Calculated properties

According to PBEsol, diffusion of the pair of substitutional Al and a vacancy on Si sites along the (114)[1-10] symmetric tilt grain boundary in C11b MoSi2 (remark: not checked against measurements) has a defect segregation energy, E_seg, from the MoSi2 bulk to the boundary (negative for attraction) of -2.59 eV. According to r2SCAN, the Mg_Ru + C_i defect complex in hexagonal ruthenium metal (Ru) (space group P63/mmc) (supercell with 96 lattice sites) (remark: not checked against measurements; the interaction reaches far, so further shells and periodic images may matter) has an E_b of the most stable configuration found (E_b > 0 for attraction) of 0.378 eV. At the DLPNO-CCSD(T)/CBS//B3LYP-D4 plus ωB97M-V/SMD solvation level, the wet-etch step in which aqueous OH⁻ breaks the Si-O bond of the SiO2 cluster model Si(OH)F2-OSiH3 (with 1 more explicit water and 1 M etchant, adduct-forming associative path) (remark: this method missed its lab check; with so few waters the barrier may be far off) shows an overall free-energy barrier ΔG‡ (25 °C, largest climb from the reactants or any earlier minimum) of 68.5 kJ/mol and a log10 of the per-bond transition state theory rate in s⁻¹ at 25 °C in 1 M etchant of 0.8. At the B3LYP-D4/C-PCM level, the third transition state in the aqueous cleavage of the Si-O bond of Si(CH3)(OH)2-OSiH3 (a cluster model of a low-k organosilicate) by HF (4 further explicit waters, etchant at 1 mol/L, associative path; at this point: Si-O breaks) shows a Si(central)–O(leaving) bond length of 2.330 Å and an imaginary-mode frequency ν_i (magnitude) of 119 cm-1.